With DFT (PBEsol), we obtain for a (110) slab of CoAl₂Ru (Fm-3m) (film 6.2 angstroms in thickness) an average nearest-neighbor distance of 2.486 Å, an extent of the slab's atomic coordinates along the surface normal of 4.160 Å and a smallest interatomic separation of 2.450 Å. Calculations on a sheet of BiSbSTe2 (R3m) (2 layers) with HSE06@PBE yield a calculated Eg^dir of 0.849 eV. With DFT (PBE), we obtain for a neutral Mo self-interstitial (Moᵢ) in MoTiC (P3m1) (27-atom supercell) a density of states N(E) averaged over approximately EF ± 0.4 eV of 0.470 states/eV per atom. Calculations on Ta₃W₂VC₆ (P-6) with DFT (PBEsol) yield a density of states N(E) averaged over approximately EF ± 0.4 eV of 0.452 states/eV per atom. Calculations on a (100) slab of MoWTa (I4mm) (film 7.9 angstroms in thickness) with SevenNet-0 (machine-learned potential) yield an E_surf of 3.53 J m-2. With DFT (r2SCAN), we obtain for a (10-10) slab of hexagonal diamond Sn (H-passivated thin film, t = 4.0 Å) an electron affinity of 3.55 eV. Calculations on ScLi (P4/mmm) with PET-OMAD-S (machine-learned potential) yield a formation enthalpy of 0.26 eV/atom. With DFT (PBE), we obtain for a (110) slab of cubic CuSe₂ (film 4.4 angstroms in thickness) an electron affinity of 5.13 eV.